Calculated properties

compound  symmetry  theory  result
monoclinic Y5CuSe4  C2/m  r²SCAN  mean Bader basin volume (Y) 16.3 Å³; mean Bader basin volume (Cu) 31.4 Å³; mean Bader basin volume (Se) 31.8 Å³
Ta2Nb5Ru  Pbam  r²SCAN  mean Bader basin volume (Ta) 17.6 Å³; mean Bader basin volume (Nb) 16.7 Å³; mean Bader basin volume (Ru) 20.0 Å³
monoclinic Sc8IrAu2  C2/m  r²SCAN  mean Bader basin volume (Sc) 13.6 Å³; mean Bader basin volume (Ir) 43.9 Å³; mean Bader basin volume (Au) 39.9 Å³
tetragonal ZrIr4Zn2Ge  P4/mmm  r²SCAN  mean Bader basin volume (Zr) 11.5 Å³; mean Bader basin volume (Ir) 18.5 Å³; mean Bader basin volume (Zn) 10.3 Å³; mean Bader basin volume (Ge) 11.2 Å³
orthorhombic Mg2Ru5B4  Pbam  r²SCAN  mean Bader basin volume (Mg) 4.9 Å³; mean Bader basin volume (Ru) 16.3 Å³; mean Bader basin volume (B) 8.0 Å³
cubic ZnCo4S8  F-43m  r²SCAN  mean Bader basin volume (Zn) 13.1 Å³; mean Bader basin volume (Co) 9.1 Å³; mean Bader basin volume (S) 20.4 Å³
monoclinic Li2CuHgF8  C2/m  r²SCAN  mean Bader basin volume (Li) 3.1 Å³; mean Bader basin volume (Cu) 7.7 Å³; mean Bader basin volume (Hg) 16.1 Å³; mean Bader basin volume (F) 13.8 Å³
monoclinic Rb3LaAc2Te6  C2/m  r2SCAN+rVV10  mean Bader basin volume (Rb) 30.4 Å³; mean Bader basin volume (La) 24.2 Å³; mean Bader basin volume (Ac) 27.8 Å³; mean Bader basin volume (Te) 55.7 Å³
TmPdSn  P-62m  r²SCAN  mean Bader basin volume (Tm) 15.8 Å³; mean Bader basin volume (Pd) 23.3 Å³; mean Bader basin volume (Sn) 23.8 Å³
monoclinic YAg3F7  Cm  r²SCAN  mean Bader basin volume (Ag) 18.7 Å³; mean Bader basin volume (Y) 12.2 Å³; mean Bader basin volume (F) 14.0 Å³
TaOI2  C2/m  r2SCAN+rVV10  mean Bader basin volume (Ta) 13.2 Å³; mean Bader basin volume (O) 14.3 Å³; mean Bader basin volume (I) 39.9 Å³
hexagonal V3AuC2  P6_3/mmc  r²SCAN  mean Bader basin volume (V) 8.6 Å³; mean Bader basin volume (Au) 20.9 Å³; mean Bader basin volume (C) 10.6 Å³
cubic lead scandium tantalate  Fm-3m  r²SCAN  mean Bader basin volume (Pb) 20.2 Å³; mean Bader basin volume (Sc) 8.0 Å³; mean Bader basin volume (Ta) 8.7 Å³; mean Bader basin volume (O) 12.9 Å³
monoclinic Rb2Sr2US6  C2/m  r2SCAN+rVV10  mean Bader basin volume (Rb) 29.1 Å³; mean Bader basin volume (Sr) 19.1 Å³; mean Bader basin volume (U) 17.4 Å³; mean Bader basin volume (S) 35.6 Å³
triclinic TaW  P-1  r²SCAN  mean Bader basin volume (Ta) 15.7 Å³; mean Bader basin volume (W) 18.0 Å³
Na3Y3HfS8  R-3m  r²SCAN  mean Bader basin volume (Na) 9.3 Å³; mean Bader basin volume (Y) 14.3 Å³; mean Bader basin volume (Hf) 12.3 Å³; mean Bader basin volume (S) 33.4 Å³
orthorhombic Ba2Pd5Cu5  Pmmm  r²SCAN  mean Bader basin volume (Ba) 23.3 Å³; mean Bader basin volume (Pd) 18.7 Å³; mean Bader basin volume (Cu) 14.9 Å³
Pd2InSb  P-6m2  r²SCAN  mean Bader basin volume (Pd) 19.5 Å³; mean Bader basin volume (In) 19.1 Å³; mean Bader basin volume (Sb) 22.8 Å³
orthorhombic KIn2Sn2Br7  Imm2  r2SCAN+rVV10  mean Bader basin volume (K) 24.2 Å³; mean Bader basin volume (In) 30.9 Å³; mean Bader basin volume (Sn) 23.3 Å³; mean Bader basin volume (Br) 40.3 Å³
monoclinic CsTi5Se8  C2/m  r²SCAN  mean Bader basin volume (Cs) 32.9 Å³; mean Bader basin volume (Ti) 10.4 Å³; mean Bader basin volume (Se) 29.0 Å³
orthorhombic AgAu6Al2  Amm2  r²SCAN  mean Bader basin volume (Ag) 17.1 Å³; mean Bader basin volume (Au) 22.5 Å³; mean Bader basin volume (Al) 6.2 Å³
tetragonal MgTaRu2  P4/mmm  r²SCAN  mean Bader basin volume (Mg) 5.2 Å³; mean Bader basin volume (Ta) 12.9 Å³; mean Bader basin volume (Ru) 21.6 Å³
monoclinic Cs2K3TlCl6  C2/m  r2SCAN+rVV10  mean Bader basin volume (Cs) 38.2 Å³; mean Bader basin volume (K) 21.8 Å³; mean Bader basin volume (Tl) 34.4 Å³; mean Bader basin volume (Cl) 38.2 Å³
rhombohedral CaRuF6  R-3  r²SCAN  mean Bader basin volume (Ca) 12.1 Å³; mean Bader basin volume (Ru) 10.5 Å³; mean Bader basin volume (F) 16.0 Å³